Simulation summary

Formula, Symmetry, System, Method, Remark, Result, measured
tetragonal Nb-Ru compound Nb8Ru, I4/mmm, +0.5% uniaxial strain along [100], PBEsol, -, "density of states within about 0.2 eV of the Fermi level 0.935 states/eV per atom; energy relative to the unstrained cell 0.274 meV/atom; uniaxial stress, positive in tension 1.030 GPa", -
LaRh2Si2, I4/mmm, -, PET-OMat-S (machine-learned potential), -, formation energy -1.07 eV per atom, -
tetragonal uranium iron carbide UFe4C4, I4/m, -, mBEEF, -, magnetic moment 0.57 μB per atom, -
monoclinic titanium platinum silicide Ti3PtSi4, Pm, -, r2SCAN, -, volume 14.8 Å³ per atom, -
orthorhombic CFN, Imm2, -, r²SCAN+D3(BJ), doubtful, hole mass (harmonic mean over directions) 4.096 m_e, -
Ga5Al3As8, R3m, R3m order with 38% unlike pairs, r2SCAN, -, formation energy -0.52 eV per atom, -
hexagonal Ti-Au compound TiAu2, P6/mmm, -, PBEsol+DMFT, -, largest lasting moment of a d shell in the paramagnet 0.259 μB; largest instantaneous moment of a d shell 1.683 μB; mass enhancement of the quasiparticles 1.242, -
GaBPAs, R3m, +2.4% biaxial strain in the (0001) plane, PBEsol, -, volume 17.4 Å³ per atom, -
h-BN, P63/mmc, +1.5% uniaxial strain along [1-100], HSE06, -, calculated band gap 4.71 eV, "unstrained BN (hexagonal, P63/mmc): band gap = 6.4 eV (approximate)"
monoclinic Cd4SnSiO8, P2/m, at 1.5 GPa, optB88-vdW, doubtful, hole mass (harmonic mean over directions) 4.767 m_e, -
monoclinic lithium cadmium nitride Li4CdN2, C2/m, -, HSE06, -, onset of strong absorption (10 per μm) 2.865 eV; reflectance at 589 nm 21.33 %; refractive index at 589 nm 2.716; extinction coefficient at 589 nm 0.000; refractive index at 193 nm 1.674; extinction coefficient at 193 nm 1.417, -
In5AlP5Sb, Pmm2, -, SOGGA, -, volume 25.5 Å³ per atom, -